Calculated properties

formula  system  method  remark  maximum of the total ionization cross section σ_ion(E) for electron collisions [Å²]  electron ionization (EI) cross-section peak energy [eV]
gaseous TaCl2(OEt)  name: dichloro(ethoxo)tantalum  binary-encounter-Bethe (BEB) theory on G0W0 levels//ωB97X-D3(BJ)  not checked against measurements; spin-contaminated  19.7  70